Calculated properties

CrRuPt2 (P4/mmm) / DFT (r2SCAN) / density of states at the Fermi level 1.02 per eV per atom
MgMn3Ru3P4 (P-6m2) / DFT (r2SCAN) / density of states at the Fermi level 0.51 per eV per atom